DFT results

Pr4V5Si4O22 (space group P-1, triclinic)
functional: r2SCAN+U shifted to the HSE06 gap
remark: 4f levels left out
theoretical onset above band gap: 0.00 eV
onset of direct absorption at 10 per μm: 1.36 eV
direct absorption at 589 nm: 11 per μm
efficiency of an ideal solar cell 0.5 μm thick by direct absorption: 32.5 %

ScGaGe2 (space group P4/mmm, tetragonal)
functional: r2SCAN
shear modulus: 30.7 GPa
Young's modulus: 82.2 GPa
Poisson ratio: 0.34
density: 6.10 g/cm³
hydrostatic bulk modulus: 85.2 GPa
universal anisotropy index: 0.19

Ti4NbRu5 (space group P4/mmm)
functional: r2SCAN
absorption of a small sphere in water (400 to 700 nm): 6.5 μm²/μm³
absorption of a small sphere in water (700 to 1350 nm): 3.5 μm²/μm³

UAmO4 (space group R-3m)
functional: r2SCAN+U
net magnetic moment: 1.17 μB/atom

La8IrGe2 (space group C2/m, monoclinic), recoil-free γ-ray resonance absorption by iridium-193
functional: r2SCAN
isomer shift against Ir metal (Ir): 3.50 mm/s

Ba3SrNb2O9 (space group P-3m1, trigonal)
functional: r2SCAN
shear modulus: 55.9 GPa
Young's modulus: 141 GPa
Poisson ratio: 0.26
density: 5.86 g/cm³
hydrostatic bulk modulus: 92.3 GPa
universal anisotropy index: 0.56

CaV2TeO8 (space group C2/m)
functional: r2SCAN+SOC
valence spin splitting: 0.00 meV
valence spin splitting coefficient α: 0.00 eV Å
conduction spin splitting: 0.00 meV
conduction spin splitting coefficient α: 0.00 eV Å

KCdPO4 (space group Cmcm, orthorhombic)
functional: r2SCAN shifted to the HSE06 gap
refractive index at long wavelengths: 1.69
electronic permittivity: 2.87
refractive index at 589 nm: 1.71
birefringence at long wavelengths: 0.044
birefringence at 589 nm: 0.047
Abbe number: 57

kotulskite (PdTe) (space group P63/mmc)
functional: r2SCAN
absorption of a small sphere in water (400 to 700 nm): 35 μm²/μm³
absorption of a small sphere in water (700 to 1350 nm): 3.4 μm²/μm³

Cs2LiGeCl5 (space group Cmc21, orthorhombic)
functional: r2SCAN+rVV10
electron density of states mass: 2.6 m_e
effective density of conduction states at 300 K: 1.1e+20 per cm³
distance to the next conduction band: 0.00 eV
hole mass: 3.4 m_e
hole density of states mass: 6.1 m_e
effective density of valence states at 300 K: 3.8e+20 per cm³

BaZn2F6 (space group P-31m, trigonal)
functional: HSE06
theoretical band gap: 7.12 eV

Th2AuSi3 (space group P-6m2, hexagonal)
functional: r2SCAN
wavelength (dip in reflectance): 460 nm
reflectance (dip in reflectance): 50 %

Nb2RuB2 (space group Immm, orthorhombic)
functional: r2SCAN
electrons per atom (filled shells, Nb 4d): 4.1
band centre from the Fermi level (filled shells, Nb 4d): -2.84 eV
electrons per atom (filled shells, Ru 4d): 7.1
band centre from the Fermi level (filled shells, Ru 4d): -3.38 eV
electrons per atom (filled shells, B 2p): 2.5
band centre from the Fermi level (filled shells, B 2p): -4.09 eV

Sc2Mn2Zn15 (space group R-3m)
functional: r2SCAN
largest spin moment within a sphere: 3.76 μB

ScZrAs (space group P4/nmm, tetragonal)
functional: r2SCAN
quadrupole coupling size (Zr): 3.80 MHz
highest NQR line (Zr): 1.14 MHz
field gradient Vzz (As): -2.32 ×10²¹ V/m²
field gradient's asymmetry (As): 0.00
quadrupole coupling size (As): 17.5 MHz
highest NQR line (As): 8.73 MHz

Cu2MnSnTe2S2 (space group C2, monoclinic)
functional: r2SCAN
Neel temperature: 27 K
mean field temperature: 40 K
Curie Weiss temperature: -67 K
magnon bandwidth: 5.5 meV

YMgNi4Sn2 (space group R-3m, rhombohedral)
functional: r2SCAN
resistivity times mean free path along worst axis: 14.4 ×10⁻¹⁶ Ω m²

C11H11F5O3S (space group P-1, triclinic)
functional: r2SCAN+rVV10
hole mass (at 2° from c): 2.8 m_e
hole mass (at 3° from the normal to the bc plane): 13 m_e

RhIrSb6 (space group C2/m, monoclinic)
functional: r2SCAN+rVV10
mean Bader basin volume (Rh): 19.7 Å³
mean Bader basin volume (Ir): 22.6 Å³
mean Bader basin volume (Sb): 26.0 Å³

C19H13Cl2NO2S (space group P-1, triclinic)
functional: r2SCAN+rVV10
field gradient Vzz (N): -5.67 ×10²¹ V/m²
field gradient's asymmetry (N): 0.15
quadrupole coupling size (N): 2.80 MHz
highest NQR line (N): 2.21 MHz
field gradient Vzz (S): -23.8 ×10²¹ V/m²
field gradient's asymmetry (S): 0.76

NbVW (space group Cmme, orthorhombic)
functional: r2SCAN
mean Bader basin volume (Nb): 16.3 Å³
mean Bader basin volume (V): 12.4 Å³
mean Bader basin volume (W): 18.3 Å³

Ni4IrCu3 (space group P2/c, monoclinic)
functional: r2SCAN
resistivity times mean free path along worst axis: 15.0 ×10⁻¹⁶ Ω m²
spin polarisation of current: 57 %

NaCaBiCl6 (space group P-31c)
functional: r2SCAN+rVV10
mean Bader charge (Na): 0.89 e
mean Bader charge (Ca): 1.60 e
mean Bader charge (Bi): 1.77 e
mean Bader charge (Cl): -0.71 e

Pd5Cu2 (space group C2/c)
functional: r2SCAN
electrons per atom (filled shells, Pd 4d): 9.3
band centre from the Fermi level (filled shells, Pd 4d): -2.54 eV
electrons per atom (filled shells, Cu 3d): 9.8
band centre from the Fermi level (filled shells, Cu 3d): -1.98 eV